First-principles data

## cubic CsSrCl3 (Pm-3m)
r²SCAN+rVV10 results
V/N: 35.6 A^3/atom

## Li5NbO5 (C2/m)
r2SCAN results
V/N: 9.7 A^3/atom

## tetragonal Ag2 Hg1 Si1 Te4 (I-4)
r2SCAN results
V/N: 31.7 A^3/atom

## Zr5CuSb3 (P63/mcm)
r2SCAN results
V/N: 20.8 A^3/atom

## cubic Fe1 Ir7 (Fm-3m)
r2SCAN results
V/N: 14.0 A^3/atom

## BaCaBiSbO6 (P222)
r2SCAN results
V/N: 14.8 A^3/atom

## rhombohedral magnesium hexafluorosilicate (MgSiF6) (R-3)
r2SCAN results
V/N: 11.2 A^3/atom

## orthorhombic Ag3 P1 Se4 (Pmn2_1)
r²SCAN+rVV10 results
V/N: 23.8 A^3/atom